Computed values

Formula & Space group & System & Method & Remark & Result \\
\hline
gas-phase dissociation SnCl4(SMe2) → SnCl4 + Me2S & - & - & PBE0-D3(BJ)//ωB97X-D3(BJ) & not checked against measurements & bond dissociation energy at 0 K 0.56 eV \\
reaction H2* → 2 H* on Si-terminated tetragonal MoSi2(112) precovered with 16.9 F per nm² & - & supercell area of 1.24 nm² & optB88-vdW//rev-vdW-DF2 & the same calculation in rev-vdW-DF2 missed its lab check on clean surfaces' barriers; the barrier may be too high, as the path starts above the reactants' lowest state; the surface itself rearranges; the layer rearranges into a higher form than its reference, and a lower one may exist; may include a further rebuilding of the surface; the saddle is mainly another motion than the bond's breaking & energy of the transition state relative to the gas-phase reactant 1.18 eV \\
CH$_{3}$C(CH)CH$_{2}$ on the Al-terminated (100) surface of RuAl & - & - & rev-vdW-DF2 & - & shortest bond from adsorbate C to surface Al 2.08 Å; longest C-C bond length within the adsorbate 1.51 Å \\
Ruddlesden-Popper form of Sr$_{3}$Ti$_{2}$O$_{7}$ & - & (001) film clamped to the lattice of SrVO3, space group Ccce, the ideal Ruddlesden-Popper cell's axes a ≤ b, single domain at 0 K and fixed strain & DFT (LDA) & the same calculation in r2SCAN+rVV10 missed its lab check & permittivity between fields of ±1 MV/cm (normal to the film) 31.6; polarization induced by 1 MV/cm (normal to the film) 2.71 μC/cm²; energy density stored at 1 MV/cm (normal to the film) 1.36 J/cm³ \\
hcp Pb & P6$_{3}$/mmc & relaxed using the r2SCAN functional & r2SCAN + Boltzmann transport with a constant mean free path & this method missed its lab check; the bands' parts of the mean Hall coefficient nearly cancel, so unequal scattering could change even its sign & apparent carrier density from the size of the mean Hall coefficient at 295 K 23.0 ×10²² cm⁻³; Hall mobility at 295 K per nm of mean free path 0.317 cm²/(V s) \\
surface obtained by adding 5.6 F atoms per nm² to the bare (100) face of TiN & - & recoil ejection of F from the surface, outermost F atom with 1 F-Ti bond to the surface, 6.625 eV recoil along the outward surface normal, 0.71 nm² cell, 0 K, single trajectory & r2SCAN molecular dynamics & the fragment may still share charge with the slab where its flight was stopped & force pulling the F back (at 6.85 fs) 3.60 eV/Å; force pulling the F back (at 14.96 fs) 2.66 eV/Å; force pulling the F back (at 23.1 fs) 1.90 eV/Å; force pulling the F back (at 34.72 fs) 0.80 eV/Å; force pulling the F back (at 47.89 fs) 0.37 eV/Å \\
a free-standing (-111) film of 6 cation layers cut from monoclinic (P21/c) HfO2 & - & bare, doped with 1 Al for Hf and 1 interstitial H per 44 Å² cell, dopants in the outermost cation layer & r2SCAN+rVV10 & not checked against measurements; the k-mesh can miss a band edge & ionisation energy (face near the dopants) 6.55 eV; ionisation energy (far face) 6.85 eV; electron affinity (face near the dopants) 2.37 eV; electron affinity (far face) 2.66 eV; calculated band gap (counting any surface states) 4.19 eV \\
gas-phase dissociative ionization e⁻ + SiH3(OPh) → SiH3 + OPh⁺ + 2 e⁻ & - & - & PBE0-D3(BJ)//ωB97X-D3(BJ) & not checked against measurements & thermochemical threshold energy at 0 K 12.42 eV \\